DFT results

formula; system; theory; remark; core-level O 1s binding energy (from the vacuum level of the adsorbate-free surface, calibrated to one measured line) [eV]; core-level O 1s binding-energy shift (relative to the substrate's own line) [eV]
hydroxylated α-cristobalite SiO2(101) (single silanols, 4.9 OH/nm²); "O atom (in C4H12NO3Si; bonded to 2 O) of the adsorbed product of the step O-SiMe2(NMe2)* + O3 → O-SiMe2(NMeCH2-OOOH)* (earlier: SiMe2(NMe2)2 binds at O-H and loses NMe2 as HNMe2), coverage = 0.61/nm2"; HSE06 ΔSCF on r2SCAN+rVV10 geometries; "its lab check passed, but had no case like this; the product may have lower forms; less sure, as electrons probably drifted into a level that the hole pulls down"; 541.03; 3.08